DFT-HSE06 gives Ta substituting for Zr in monoclinic ZrO₂ in P2₁/c, No. 14 (charge 0, spin 1/2, about C1 symmetry, nucleus: Zr with 7 O at 2.06 to 2.27 Å, 3.47 Å from the atom with the most spin) (remark: hardly checked against measurements for such a metal; the isotropic part is numerically unsure by about 3 MHz; the isotropic part lacks core polarization) an isotropic ⁹¹Zr HFCC of -3.92 MHz.
DFT-HSE06 predicts that W substituting for Hf in ordered Hf₀.₅Zr₀.₅O₂ in Pc, No. 7 (polar orthorhombic phase, Hf and Zr in alternate (001) planes, charge -1, spin 3/2, about C1 symmetry, nucleus: Zr with 7 O at 2.05 to 2.24 Å, 3.41 Å from the atom with the most spin) (remark: hardly checked against measurements for such a metal; the isotropic part is numerically unsure by about 3 MHz; the isotropic part lacks core polarization) has an isotropic ⁹¹Zr HFCC of -5.45 MHz.